Computed values

At the r²SCAN+D3(BJ) level, C2H8ClNOGe (P-1) (at 4.5 GPa) shows a hole mass (harmonic mean over directions) of 1.974 m_e.
According to PBEsol, Sc2TaNbN4O2 (Pm) has a formation energy of -1.88 eV/atom.
At the SOGGA level, Ca₂CuGeNi₃Si (P3m1) shows a density of states within about 0.2 eV of the Fermi level of 0.516 states/eV per atom.
At the r2SCAN level, Cu₂GeS₂Te₂Zn (C2) shows a volume of 22.5 Å³/atom.